DFT results

bare Si(100), with buckled dimers (p(2×2)), surface Si atom (bonded to H and 3 Si; 0.5 Å below the adsorbate-free surface's top heavy atom) beside intact adsorbed SiHMe3, coverage 0.85 per nm²; r2SCAN ΔSCF on r2SCAN+rVV10 geometries (remark: its lab check passed, but had no case like this); Si 2p3/2 core-level binding energy (CLBE, from the surface's pre-adsorption vacuum level, aligned to one measured peak): 104.90 eV; Si 2p3/2 binding energy shift relative to the substrate peak: 0.65 eV; Si 2p3/2 BE shift from the substrate line (initial-state part only): 0.63 eV; final-state contribution to the Si 2p3/2 core-level shift relative to the substrate peak: 0.02 eV
β-Si₃N₄ (0001) surface without adsorbates, surface Si atom (bonded to 3 N, and to Cl of the adsorbate; 0.2 Å below the adsorbate-free surface's top heavy atom) beside reacted BCl3 (split into BCl2 (on N and Si) and Cl (on Si)), θ = 0.67 nm⁻²; PBEsol ΔSCF on r2SCAN+rVV10 geometries (remark: its lab check passed, but had no case like this; the surface is metastable, as it has a lower form; other products may be lower); Si 2p3/2 core-level binding energy (CLBE, from the surface's pre-adsorption vacuum level, aligned to one measured peak): 107.87 eV; Si 2p3/2 binding energy shift relative to the substrate peak: 1.15 eV
clean CoSi₂(111) with the surface stacking sequence Si/Co/Si, surface Si atom (bonded to 3 Co and 3 Si, and to Cl of the adsorbate; 0.1 Å below the adsorbate-free surface's top heavy atom; one of 3 alike) beside intact adsorbed BCl3, θ = 0.91 nm⁻²; PBEsol ΔSCF on r2SCAN+rVV10 geometries (remark: its lab check passed, but had no case like this; at best metastable, as a reacted form is lower); Si 2p3/2 BE (vs. E_F, one-point calibration to experiment): 99.67 eV; Si 2p3/2 binding energy shift relative to the substrate peak: 0.10 eV
bare α-Al2O3(0001), Si atom (bonded to 3 H and N) of intact adsorbed SiH3(NiPr2), coverage 0.73 per nm²; PBEsol ΔSCF on r2SCAN+rVV10 geometries (remark: its lab check passed, but had no case like this; at best metastable, as a reacted form is lower); Si 2p3/2 core-level binding energy (CLBE, from the surface's pre-adsorption vacuum level, aligned to one measured peak): 106.32 eV
dried amorphous SiO2, with strained, exposed Si and 1.4 free OH per nm², surface Si atom (bonded to 3 O, and to C of the adsorbate; 1.4 Å below the adsorbate-free surface's top heavy atom) beside reacted GaEt3 (split into C4H10Ga (on O) and C2H5 (on Si)), coverage 0.69 per nm²; r2SCAN ΔSCF on r2SCAN+rVV10 geometries (remark: its lab check passed, but had no case like this; one small patch, and a learned potential made the glass; the surface is metastable, as it has a lower form; other products may be lower); Si 2p3/2 core-level binding energy (CLBE, from the surface's pre-adsorption vacuum level, aligned to one measured peak): 108.17 eV; Si 2p3/2 binding energy shift relative to the substrate peak: -0.64 eV; Si 2p3/2 BE shift from the substrate line (initial-state part only): -0.51 eV; final-state contribution to the Si 2p3/2 core-level shift relative to the substrate peak: -0.13 eV
Si0.5Ge0.5(100)-(2×1), with one H on each dimer atom, surface Si atom (bonded to H and Si, and to 2 O of the adsorbate; 0.4 Å above the adsorbate-free surface's top heavy atom) beside reacted O3 (split into O (on Si) and O2 (on Ge and Si)), coverage 0.82 per nm²; r2SCAN ΔSCF on r2SCAN+rVV10 geometries (remark: one random arrangement of the alloy; other products may be lower); Si 2p3/2 core-level binding energy (CLBE, from the surface's pre-adsorption vacuum level, aligned to one measured peak): 105.77 eV; Si 2p3/2 binding energy shift relative to the substrate peak: 1.81 eV; Si 2p3/2 BE shift from the substrate line (initial-state part only): 0.64 eV; final-state contribution to the Si 2p3/2 core-level shift relative to the substrate peak: 1.17 eV
pristine (010) facet of Pnma NiSi (smallest lattice constant b), surface Si atom (bonded to 4 Ni and Si, and to Sn of the adsorbate; level with the adsorbate-free surface's top heavy atom) beside intact adsorbed SnCl4, θ = 0.89 nm⁻²; r2SCAN ΔSCF on r2SCAN+rVV10 geometries (remark: its lab check passed, but had no case like this; the thin slab distorts; the surface is metastable, as it has a lower form; partly dissociated, with a bond stretched by over 18%; at best metastable, as a reacted form is lower); Si 2p3/2 BE (vs. E_F, one-point calibration to experiment): 99.45 eV; Si 2p3/2 binding energy shift relative to the substrate peak: -0.12 eV; Si 2p3/2 BE shift from the substrate line (initial-state part only): -0.03 eV; final-state contribution to the Si 2p3/2 core-level shift relative to the substrate peak: -0.09 eV
Ru(0001), with a quarter layer of O in hcp hollows (2×2), Si atom (in SiH; bonded to H, and to O and 3 Ru of the surface; one of 2 alike) of reacted Si2H6 (split into 2 × SiH2 (on O and Ru) and 2 × H (on Ru)), coverage 0.99 per nm²; PBEsol ΔSCF on r2SCAN+rVV10 geometries (remark: its lab check passed, but had no case like this; other products may be lower); Si 2p3/2 BE (vs. E_F, one-point calibration to experiment): 100.69 eV